{"compound": "rhombohedral AsCuK2PRb3", "space_group": "R3m", "method": "GAM", "speed of sound (shear waves, polycrystal) [km/s]": 1.517, "Debye temperature from elastic constants [K]": 155.0}
{"compound": "orthorhombic AsCdSbSi", "space_group": "I212121", "method": "SevenNet-l3i5 (machine-learned potential)", "speed of sound (shear waves, polycrystal) [km/s]": 1.739, "Debye temperature from elastic constants [K]": 191.8}
{"compound": "monoclinic AsGe2Mg2PSb2", "space_group": "C2", "method": "r2SCAN", "speed of sound (shear waves, polycrystal) [km/s]": 2.474, "Debye temperature from elastic constants [K]": 273.8}
{"compound": "orthorhombic Co4Ni3PtTi4W4", "space_group": "Immm", "method": "MACE-MPA-0 (machine-learned potential)", "speed of sound (shear waves, polycrystal) [km/s]": 2.538, "Debye temperature from elastic constants [K]": 356.1}
{"compound": "Ti4In5AgAl6", "space_group": "Fmmm", "method": "MACE-MPA-0 (machine-learned potential)", "speed of sound (shear waves, polycrystal) [km/s]": 2.749, "Debye temperature from elastic constants [K]": 348.6}
{"compound": "trigonal ordered Zr0.75Ti0.25Pd3", "space_group": "P-3m1", "method": "SevenNet-l3i5 (machine-learned potential)", "speed of sound (shear waves, polycrystal) [km/s]": 2.192, "Debye temperature from elastic constants [K]": 290.8}
{"compound": "monoclinic Cd6S3Se2Te5Zn4", "space_group": "Pm", "method": "Stillinger-Weber (force field)", "speed of sound (shear waves, polycrystal) [km/s]": 2.222, "Debye temperature from elastic constants [K]": 244.9}
{"compound": "tetragonal MnNi4Pd", "space_group": "P4mm", "method": "r2SCAN", "speed of sound (shear waves, polycrystal) [km/s]": 2.819, "Debye temperature from elastic constants [K]": 411.5}
{"compound": "monoclinic Ag4Bi4CaPb3", "space_group": "Cm", "method": "MACE-MPA-0 (machine-learned potential)", "speed of sound (shear waves, polycrystal) [km/s]": 0.918, "Debye temperature from elastic constants [K]": 101.1}
{"compound": "rhombohedral Cd3MgSeTe3", "space_group": "R3m", "method": "r2SCAN", "speed of sound (shear waves, polycrystal) [km/s]": 1.664, "Debye temperature from elastic constants [K]": 173.4}
{"compound": "monoclinic B12HfTa8V", "space_group": "C2/m", "method": "SevenNet-0 (machine-learned potential)", "speed of sound (shear waves, polycrystal) [km/s]": 2.668, "Debye temperature from elastic constants [K]": 404.1}
{"compound": "Rb2KCu3AsP", "space_group": "R3m", "method": "PET-OMAD-S (machine-learned potential)", "speed of sound (shear waves, polycrystal) [km/s]": 1.291, "Debye temperature from elastic constants [K]": 147.7}
{"compound": "Co2Ni4Al9", "space_group": "R3", "method": "MEAM (force field)", "speed of sound (shear waves, polycrystal) [km/s]": 3.466, "Debye temperature from elastic constants [K]": 478.5}
{"compound": "cubic Fe6N2NiPt", "space_group": "Fm-3m", "method": "PET-OMat-S (machine-learned potential)", "speed of sound (shear waves, polycrystal) [km/s]": 2.451, "Debye temperature from elastic constants [K]": 366.8}
{"compound": "tetragonal Ba4In3MgSr8", "space_group": "I4mm", "method": "PET-OMat-S (machine-learned potential)", "speed of sound (shear waves, polycrystal) [km/s]": 1.655, "Debye temperature from elastic constants [K]": 150.7}
{"compound": "rhombohedral Au3BiNa2RbSb", "space_group": "R3m", "method": "SOGGA11", "speed of sound (shear waves, polycrystal) [km/s]": 1.348, "Debye temperature from elastic constants [K]": 144.6}
{"compound": "orthorhombic Ag3Hf3Hg2MgTi3", "space_group": "Cmm2", "method": "MACE-MPA-0 (machine-learned potential)", "speed of sound (shear waves, polycrystal) [km/s]": 1.866, "Debye temperature from elastic constants [K]": 230.7}
{"compound": "CsKRb2Ca4As4", "space_group": "I4mm", "method": "PET-OMAD-S (machine-learned potential)", "speed of sound (shear waves, polycrystal) [km/s]": 1.794, "Debye temperature from elastic constants [K]": 183.8}
{"compound": "orthorhombic HfIn2Mg2Zr3", "space_group": "Fmmm", "method": "PET-OMat-S (machine-learned potential)", "speed of sound (shear waves, polycrystal) [km/s]": 2.371, "Debye temperature from elastic constants [K]": 282.1}
{"compound": "orthorhombic BeS2Zn", "space_group": "Pmc21", "method": "PBEsol", "speed of sound (shear waves, polycrystal) [km/s]": 3.652, "Debye temperature from elastic constants [K]": 475.0}
{"compound": "CsKSr2STe2", "space_group": "Cm", "method": "PBEsol", "speed of sound (shear waves, polycrystal) [km/s]": 1.241, "Debye temperature from elastic constants [K]": 122.9}
{"compound": "Y16Sc3Al5O36", "space_group": "P1", "method": "PBEsol", "speed of sound (shear waves, polycrystal) [km/s]": 3.594, "Debye temperature from elastic constants [K]": 498.4}
{"compound": "tetragonal Ag3As8Ba4Cu4Li", "space_group": "I-42m", "method": "SevenNet-0 (machine-learned potential)", "speed of sound (shear waves, polycrystal) [km/s]": 1.734, "Debye temperature from elastic constants [K]": 208.2}
{"compound": "monoclinic Mn2P4Sc2Ti3Zr", "space_group": "Cm", "method": "SevenNet-l3i5 (machine-learned potential)", "speed of sound (shear waves, polycrystal) [km/s]": 3.307, "Debye temperature from elastic constants [K]": 443.5}